DFT results

According to r²SCAN+rVV10, (cyclopentadienyl)tris(dimethylamido)hafnium adsorbed on a full inhibitor layer of butanethiol (bound by BuSH → C4H9* + S* + ½ H2; 2.7 per nm²), less one molecule per cell, on bare tungsten(110) (1.48 nm² cell) has a shortest distance from the molecule's C to the surface's W of 2.33 Å, a height of the precursor's Hf relative to the undisturbed layer's topmost non-H atom of 0.2 Å and a net charge of the adsorbed molecule by Bader charge analysis of -0.48 e.